First-principles data

Within r2SCAN+rVV10 shifted to the HSE06 gap, K$_5$LiBi$_2$ in P6$_3$/mmc is found to have a calculated E$_{onset}$ − E$_g$ of 0.30 eV, a direct absorption onset at α = 10 μm⁻¹ of 1.88 eV, a coefficient of direct absorption for 589 nm light of 23 per μm and an ideal PCE at 0.5 μm absorber thickness (direct transitions only) of 13.0 %.
Na3MnNp2N6 in C2/m was studied in r2SCAN shifted to the HSE06 gap, where its calculated E$_{onset}$ − E$_g$ equals 0.44 eV, its direct absorption onset at α = 10 μm⁻¹ equals 2.76 eV, its coefficient of direct absorption for 589 nm light equals 0.045 per μm and its ideal PCE at 0.5 μm absorber thickness (direct transitions only) equals 12.6 %.